First-principles data

VSnCl6 (P-31c) by r²SCAN+U+rVV10 -> density-of-states mass of conduction electrons 1.0 m_0, conduction-band effective DOS at room temperature 2.6e+19 per cm³, energy of the next same-spin conduction band above the lowest conduction band 0.13 eV, effective mass of a hole (m*_h) 15 m_0, DOS effective mass m*_DOS (holes) 12 m_0, valence band effective density of states N_v at room temperature 1e+21 per cm³
AgCeCsSe3 (P21/m) by r²SCAN+rVV10 -> density-of-states mass of conduction electrons 32 m_0, conduction-band effective DOS at room temperature 4.6e+21 per cm³, CB1–CB2 separation 0.00 eV, effective mass of a hole (m*_h) 1.6 m_0, DOS effective mass m*_DOS (holes) 4.6 m_0, valence band effective density of states N_v at room temperature 2.5e+20 per cm³
C22H18Ag4N4O8 (P-1) by r²SCAN+rVV10 -> density-of-states mass of conduction electrons 10 m_0, conduction-band effective DOS at room temperature 8.5e+20 per cm³, CB1–CB2 separation 0.38 eV, effective mass of a hole (m*_h) 8.0 m_0, DOS effective mass m*_DOS (holes) 9.6 m_0, valence band effective density of states N_v at room temperature 7.5e+20 per cm³
Sr3ZnIrO6 (C2/c) by r2SCAN meta-GGA -> density-of-states mass of conduction electrons 4.5 m_0, conduction-band effective DOS at room temperature 2.4e+20 per cm³, energy of the next same-spin conduction band above the lowest conduction band 0.01 eV, energy of the opposite-spin conduction band minimum above the CBM 2.25 eV, effective mass of a hole (m*_h) 2.5 m_0, DOS effective mass m*_DOS (holes) 1.9 m_0
dicalcium silicate (Ca2SiO4) (C2/c) by r2SCAN meta-GGA -> density-of-states mass of conduction electrons 0.49 m_0, conduction-band effective DOS at room temperature 8.5e+18 per cm³, CB1–CB2 separation 0.69 eV, effective mass of a hole (m*_h) 5.1 m_0, DOS effective mass m*_DOS (holes) 5.7 m_0, valence band effective density of states N_v at room temperature 3.4e+20 per cm³
HgFr2Se (Fm-3m) by r²SCAN+rVV10 -> density-of-states mass of conduction electrons 1.1 m_0, conduction-band effective DOS at room temperature 2.8e+19 per cm³, CB1–CB2 separation 1.31 eV, effective mass of a hole (m*_h) 2.4 m_0, DOS effective mass m*_DOS (holes) 11 m_0, valence band effective density of states N_v at room temperature 9.7e+20 per cm³
potassium pentafluoroantimonate(III) (K2SbF5) (Cmcm) by r2SCAN meta-GGA -> density-of-states mass of conduction electrons 1.9 m_0, conduction-band effective DOS at room temperature 6.7e+19 per cm³, CB1–CB2 separation 0.22 eV, effective mass of a hole (m*_h) 9.5 m_0, DOS effective mass m*_DOS (holes) 12 m_0, valence band effective density of states N_v at room temperature 9.8e+20 per cm³
C8H12CdN6O4S2 (P21/c) by r²SCAN+rVV10 -> density-of-states mass of conduction electrons 3.4 m_0, conduction-band effective DOS at room temperature 1.5e+20 per cm³, CB1–CB2 separation 0.00 eV, effective mass of a hole (m*_h) 5.1 m_0, DOS effective mass m*_DOS (holes) 5.8 m_0, valence band effective density of states N_v at room temperature 3.5e+20 per cm³